BaSi2 (P6/mmm)
functional: DFT-r2SCAN
density of states N(E) averaged over approximately EF ± 0.2 eV: 0.583 states/eV per atom
average Fermi velocity: 5.864 10⁵ m/s

Ni2Ga2Al (P-3m1), +1% biaxial strain in the (0001) plane, other dimensions held
functional: optB86b-vdW
density of states N(E) averaged over approximately EF ± 0.2 eV: 0.281 states/eV per atom
strain energy per atom: 2.422 meV/atom
mean in-plane stress (negative in compression): 3.052 GPa